compound, space group, case, theory, remark, result
Ge7 Si5, "Pm, no. 6", -, hybrid DFT (HSE06), -, computed largest spacing between adjacent energy levels near the Fermi level 1.092 eV; computed ε(lowest unoccupied) − ε(highest occupied) 1.092 eV
La2 Lu1 P5 Y2, "C2/m, no. 12", -, DFT (PBEsol), -, formation energy -1.58 eV atom⁻¹
Pd6 Ta1 Zn1, "P4/mmm, no. 123", -, DFT (r2SCAN), -, DOS near EF (about ±0.4 eV) 0.450 states/eV per atom
Bi1 O4 Te1, "Cc, no. 9", "neutral v_Te (3-fold site), 24-atom cell, from the pure elements", DFT (PBEsol), -, formation energy E_f 6.03 eV
Co2 Ge1 Mn2 Si1, "Pmn21, no. 31", -, DFT (r2SCAN), -, spin polarization near the Fermi level 6.20 %; maximum spin magnetic moment on a single atom 3.514 Bohr magnetons; ΔH_mix relative to MnCoSi (Pnma) and MnCoGe (Pnma) 2.633 meV atom⁻¹
oxide argyrodite Li6PO5Br, -, "neutral v_Br, 52-atom cell", DFT (PBEsol), -, computed largest spacing between adjacent energy levels near the Fermi level 3.678 eV; computed ε(lowest unoccupied) − ε(highest occupied) 0.838 eV
Al6 Rh1 Zn2, "P31m, no. 157", "neutral Zn_Al (13-fold site), 27-atom cell", r2SCAN+D3(BJ), -, DOS near EF (about ±0.4 eV) 0.334 states/eV per atom
(110) Ir5 Nb4 V1 surface, "P4/mmm, no. 123", 8.0 Å film, HISS, doubtful: it includes the strain energy of another functional's geometry, surface energy per unit area 3.38 J m⁻²
(110) Au4 Mn3 surface, "I4/mmm, no. 139", 4.7 Å film, DFT (r2SCAN), not the ground state, total magnetic moment per atom 1.96 μB per atom
Al1 Ni4 Zn1 Zr2, "P-3m1, no. 164", -, DFT (r2SCAN), -, DOS near EF (about ±0.2 eV) 0.673 states/eV per atom
Al6 Fe1, "Cmcm, no. 63", "Ga_Fe, 1 in 4", DFT (PBEsol), -, DOS near EF (about ±0.4 eV) 0.439 states/eV per atom
Bi3 S2 Sb1 Te4, "Pm, no. 6", "P_Sb, 1 in 4", HSE06+D3(BJ), doubtful: it includes the strain energy of another functional's geometry, substitutional energy 0.83 eV
Cl2 Pt1 Te1, "P-1, no. 2", "sheet, 1 layer", HSE06+BSE, -, lowest direct exciton binding energy 0.782 eV; excitation energy of the lowest-lying bright excitonic state 1.518 eV
(110) Ni7 Pt3 surface, "C2/m, no. 12", 14.0 Å film, DFT (PBEsol), -, electron work function 4.98 eV
(100) C6 Ti1 Zr5 surface, "C2/m, no. 12", 6.9 Å film, hybrid DFT (HSE06), -, electron work function 3.59 eV
alpha-As, -, under +2.4% of biaxial strain in the (0001) plane, r2SCAN+D3(BJ), -, computed ε(lowest unoccupied) − ε(highest occupied) 0.000 eV
(110) Bi2 O1 Sr3 surface, "Cmcm, no. 63", 11.3 Å film, r2SCAN+D3(BJ), doubtful, DOS near EF (about ±0.2 eV) 0.146 states/eV per atom
Rb2Ga2Se3S, P1, -, DFT (PBEsol), -, mean atomic volume 30.4 Å3/atom
O4 Ta1 Zr1, "P-1, no. 2", "Ti_Zr, 1 in 6", DFT (r2SCAN), -, spin polarization near the Fermi level 3.38 %
InAl5P2BiAs3, P1, -, MACE-MPA-0 (machine-learned potential), -, formation energy -0.34 eV atom⁻¹
Mo3 Si2 V3, "R32, no. 155", "Al_Si, 1 in 8", DFT-LDA, -, DOS near EF (about ±0.4 eV) 0.572 states/eV per atom
MgI2, R-3m, "sheet, 1 layer", r2SCAN+rVV10, -, me* 0.39 m_e
(010) In1 Li1 Mg1 O3 surface, "Imm2, no. 44", 4.3 Å film, hybrid DFT (HSE06), -, computed minimum direct band gap 3.504 eV
C5 Hf1 Ta4, "I4/mmm, no. 139", -, DFT (r2SCAN), -, lattice parameter a 3.182 angstrom; lattice parameter c 22.45 angstrom; theoretical density 14.06 g/cm³; mean nearest-neighbour distance 2.231 angstrom; separation of the closest pair of atoms 2.220 angstrom